Computed values

At the GGA-PBEsol level, Au4AgCuAl2 in R-3m (+2.25% shear strain between [11-20] and [1-100]) shows a DOS within ~0.2 eV of EF of 0.258 states/eV per atom, an energy relative to the unstrained structure of 1.089 meV atom⁻¹ and a shear stress σs of 1.008 GPa. At the HSE level, WSi in P213 shows a DOS within ~0.2 eV of EF of 0.396 states/eV per atom.